Simulation summary

DFT-r2SCAN run on ThCd2 in P6/mmm finished: bulk modulus B_0 = 72 GPa
DFT-r2SCAN run on monoclinic intermetallic La₄NiCu₃ in Pm finished: bulk modulus B_0 = 52 GPa